Simulation summary

C_i near the SiO2/4H-SiC(11-20) interface, 2.2 Å into the amorphous SiO2 from interface 1, bonded to 1 O + 1 Si at charge +2, bonded to 1 O + 2 Si at charge -2 by HSE06 (remark: one site in one model; one charge is only metastable; includes a wider rearrangement of the stack; not converged with the cell's size; this method missed its lab check) -> Fermi level above the 4H-SiC VBM at which charge states -1 and -2 have equal formation energy 4.28 eV, E_CBM − ε(-1/-2) in 4H-SiC -1.15 eV, (-1/-2) charge transition level above the a-SiO2 VBM 6.64 eV, depth of the (-1/-2) defect level below the conduction band edge of amorphous SiO2 0.83 eV